SiH2F2 adsorbed on Si/Ti-terminated Ti5Si3(0001) by optB88-vdW//rev-vdW-DF2 (remark: the same calculation in rev-vdW-DF2 missed its lab check; the program warned about an electronic state) -> chemisorption or physisorption energy (negative if bound) -2.26 eV, formation energy referenced to gas-phase HF, SiH4 and H2 -4.85 eV